Computed values

## gaseous TiBr3Cl
ωB97X-D3(BJ) results
permanent electric dipole moment (μ): 0.17 D

## gaseous [Sr(Me-amd)2]2, Me-amd: N,N'-dimethylacetamidinato
PBE0-D3(BJ) results
magnitude of the dipole moment: 0.07 D
HOMO energy level: -4.94 eV
theoretical ε_LUMO − ε_HOMO: 4.44 eV
E_ZPE: 1370.0 kJ/mol
standard absolute molar entropy, 298 K: 974 J/(mol K)
harmonic frequency of the strongest IR band: 1590 1/cm